Computed values

At the DFT-r2SCAN level, the (101) surface of Sr3Fe2O7 in I4/mmm (ending in O over FeO, O and Sr) shows a work function of 5.21 eV. According to r2SCAN+rVV10, the (10-11) surface plane of praseodymium titanium antimonide (Pr3TiSb5) in P63/mcm, No. 193 (top layer a half-occupied layer of PrSb, then Sb) has a work function of 4.08 eV. According to r2SCAN+rVV10, the (001) surface of In2SnSe4 in C2/m (ending in half a plane of SnSe2 over In) has a work function of 4.95 eV. At the DFT-r2SCAN level, the (001) surface plane of yttrium nickel germanide (YNi2Ge2) in I4/mmm, No. 139 (top layer Ge, then 2 Ni) shows a work function of 4.58 eV. At the r2SCAN+rVV10 level, the (40-1) surface plane of zirconium titanium telluride (Zr2TiTe6) in C2/m, No. 12 (top layer Te, then Te, Zr, Te and Ti) shows a work function of 5.31 eV. At the DFT-r2SCAN level, the (001) surface plane of zirconium rhodium phosphide (ZrRhP) in Pnma, No. 62 (top layer Rh, then P) shows a work function of 3.93 eV. At the DFT-r2SCAN level, the (110) surface plane of hafnium zirconium silicide (HfZr2Si2) in P4/mbm, No. 127 (top layer a half-occupied layer of Si, then Zr2Si2) shows a work function of 4.53 eV. At the DFT-r2SCAN level, MoFe2 Laves phase(0001) (top layer Mo, then 3 Fe) shows a work function of 3.97 eV. At the DFT-r2SCAN level, the (0001) surface plane of ErPtIn intermetallic in P-62m, No. 189 (top layer Pt2In3, then Er3Pt) shows a work function of 4.10 eV. At the DFT-r2SCAN level, the (114) surface plane of lanthanum nickel silicide (La3Ni4Si4) in Immm, No. 71 (top layer Si, then Si and LaNi) shows a work function of 3.34 eV. According to DFT-r2SCAN, the (110) surface plane of barium aluminum oxide (Ba3AlO5) in I4/mcm, No. 140 (top layer Ba, then Ba2O2) has a work function of 2.51 eV. According to DFT-r2SCAN, the (0001) surface of Ca2Ni12P7 in P-6 (ending in CaNi6P3 over CaNi6P4) has a work function of 4.24 eV. According to DFT-r2SCAN, the (001) surface plane of strontium yttrium rhodium oxide (Sr2YRhO6) in P21/c, No. 14 (top layer O, then 2 Sr) has a work function of 3.47 eV. At the DFT-r2SCAN level, the (0001) surface plane of Hf3NbAl8 intermetallic in R3m, No. 160 (top layer Hf, then Al, Hf and 3 Al) shows a work function of 3.57 eV. At the DFT-r2SCAN level, the (111) surface plane of yttrium indium nitride (Y3InN) in Pm-3m, No. 221 (top layer N, then Y3In) shows a work function of 4.18 eV. At the DFT-r2SCAN level, the (011) surface of Y2CuGe6 in Amm2 (ending in half a plane of Ge over Ge and Ge) shows a work function of 4.39 eV. According to DFT-r2SCAN, the (110) surface plane of titanium vanadium nitride (Ti7VN8) in Fm-3m, No. 225 (top layer Ti4N4, then Ti3VN4) has a work function of 3.08 eV. At the DFT-r2SCAN level, the (100) surface plane of tantalum zinc nitride (Ta3Zn2N) in P4132, No. 213 (top layer TaN, then Zn) shows a work function of 3.99 eV. According to DFT-r2SCAN, the (001) surface plane of molybdenum manganese boride (MoMn2B4) in Immm, No. 71 (top layer Mn, then B) has a work function of 3.51 eV. At the DFT-r2SCAN level, the (100) surface of Sc4In3Al in P4/mmm (ending in half a plane of Sc over In3Al) shows a work function of 3.32 eV. At the DFT-r2SCAN level, rhombohedral CuTi2S4(0001) (top layer a half-occupied layer of Ti, then Cu and 4 S) shows a work function of 4.01 eV. According to DFT-r2SCAN, the (110) surface plane of NbW5 intermetallic in Cmmm, No. 65 (top layer Nb, then W) has a work function of 3.63 eV. At the DFT-r2SCAN level, the (10-10) surface of SrCo2Al9 in P6/mmm (ending in half a plane of SrAl over 2 Al) shows a work function of 3.58 eV. According to DFT-r2SCAN, the (001) surface of Zr8ON2 in C2/m (ending in O over Zr4N) has a work function of 3.52 eV.